Compound & Symmetry & System & Theory & Remark & Result \\
\hline
dissociation of surface-bound SiIOC(CH$_3$)(CHC(CH$_3$)(O)) into surface-bound acetylacetonate (acac) and SiI on Ni/Si-terminated NiSi(010) (axes b < a < c) & - & acac: acetylacetonate & harmonic transition-state theory on optB88-vdW//rev-vdW-DF2 & the same calculation in rev-vdW-DF2 missed its lab check on barriers & log10(k$_f$/s⁻¹) at 200 °C 12.4; log10(k$_f$/s⁻¹) at 300 °C 12.4; log10(k$_f$/s⁻¹) at 400 °C 12.5; log10(k$_{rev}$/s⁻¹) at 300 °C, per site at unit coverages 9.6 \\
anatase TiO$_2$ co-doped with 1 Be and 1 W on Ti sites per 16 formula units & - & lowest arrangement found, stress-free, space group P1, the ideal anatase cell's axes a ≤ b & r2SCAN+rVV10 & not checked against measurements & a-axis lattice constant 3.772 angstrom; cell parameter along the b axis 3.801 angstrom; lattice parameter c 9.466 angstrom; V per formula unit 33.92 Å³; largest absolute difference between a cell angle and 90° 0.7 deg \\
nickel & Fm$\bar{3}$m, #225 & unsupported (100) film with a thickness of 0.69 nm, made, 4 atomic layers, 300 K, current along [011] & GGA-PBEsol & not checked against measurements & G$_{ball}$/W 14.8 G₀/nm; conductance per unit cross-section in the ballistic limit 1.65 ×10¹⁵ S/m²; ballistic conductance per area normalized to the bulk value 0.869; CRTA conductivity divided by the bulk value at identical τ 0.820; majority-spin ballistic conductance fraction G$_{maj}$/(G$_{maj}$ + G$_{min}$) 32 % \\
HfO$_2$ (amorphous, 6.7 surface F per nm²) & - & surface Hf atom (bonded to 5 O and F, and to O of the adsorbate; 3.9 Å below the adsorbate-free surface's top heavy atom; one of 2 alike) beside adsorbed atomic O, coverage 0.84 per nm² & r2SCAN+rVV10 & one small patch, and a learned potential made the glass; the surface is metastable, as it has a lower form; a bond of the surface opens & minimum bond distance r$_{min}$(Hf–O) 2.06 angstrom; length of the longest hafnium–oxygen bond 2.27 angstrom; Hf-F bond distance 2.25 angstrom; hafnium–oxygen bond distance to the adsorbate 2.15 angstrom \\